Computed values

## Cd6Te5Se (space group I222)
GGA-PBEsol results
mixing enthalpy with respect to P3121 CdTe and P3121 CdSe: 4.931 meV per atom